{"compound": "KNbO₃", "space_group": "P4mm", "system": "cobalt replacing niobium (Co_{Nb}), 16.7% Co doping", "method": "revM06", "net spin moment of the cell [μB]": 2, "largest spin moment on one atom [μB]": 1.180}
{"compound": "Cd₅ZnS₅Te", "space_group": "P3m1", "system": "mercury replacing cadmium (Hg_{Cd}) (site 3 of 5), on 1 of 20 sublattice sites", "method": "AM05", "remark": "doubtful: it includes the strain energy of another functional's geometry", "substitution energy [eV]": 0.90}